Simulation summary

Crystal, Space group, Theory, Result
cubic ZrRu3C, "Pm-3m, cubic", r2SCAN meta-GGA, Raman scattering efficiency of the most intense mode 0 ×10⁻⁹ per cm per sr; differential Raman cross section per unit volume summed over all lines 0 ×10⁻⁹ per cm per sr
cubic MgZrRhAl, "F-43m, cubic", r2SCAN meta-GGA, electronic part of the relative permittivity (εel) 20.4; ε_ion 18.5; refractive index n 4.52; optical birefringence 0.000; reflectivity below the band gap 0.407; electronic part of the polarisability (αel) 13.7 Å³ per formula unit